Formula & Space group & Case & experiment & Method & Remark & Result \\
\hline
NaRuO2 & R-3m & -4.5% uniaxial strain along [0001], other dimensions held & - & RPBE & - & calculated band gap 0.00 eV \\
AgPd$_2$Ge & #225 & - & - & PET-OMat-S (machine-learned potential) & - & V/N 16.0 Å^3/atom \\
YAu4Al8 & I4/mmm & on the lattice of YCu4Al8 & - & DFT-LDA & - & electronic density of states near the Fermi level (within about 0.4 eV) 0.264 states/eV per atom \\
SrTiO3 & P4mm & - & SrTiO3 (cubic perovskite, Pm-3m): band gap 3.2 eV & DFT (PBEsol) & - & calculated band gap 1.82 eV \\
SnCdO$_2$ & #99 & at 1.5 GPa & - & DFT (PBE) & - & effective mass of electrons 0.35 m0 \\
Mn$_2$FePdNi$_{12}$ & #47 & - & - & DFT (PBEsol) & - & calculated band gap 0.00 eV \\
Ga$_2$SeS & #160 & - & - & PBE+D3(BJ) & - & V/N 22.9 Å^3/atom \\
VTiCN & #123 & +2% uniaxial strain along [001] & - & PW91 & - & electronic density of states near the Fermi level (within about 0.2 eV) 0.551 states/eV per atom; Fermi velocity averaged over the Fermi surface 4.753 10⁵ m/s \\
Ga$_3$AlO$_6$ & #8 & -0.8% biaxial strain in the (100) plane & - & MACE-MPA-0 (machine-learned potential) & - & V/N 10.6 Å^3/atom \\
HfSi5N8 & I-4 & - & - & DFT (PBE) & - & V/N 10.7 Å^3/atom \\
titanium dioxide & #154 & - & TiO2 (phase not stated): band gap 3.2 eV & GW (G0W0 from PBE) & - & calculated band gap 5.64 eV \\
LuH$_2$Cl & #191 & on the lattice of YH2Cl & - & PET-OMAD-S (machine-learned potential) & without LO-TO splitting & top zone-centre optical mode 1128 cm^-1 \\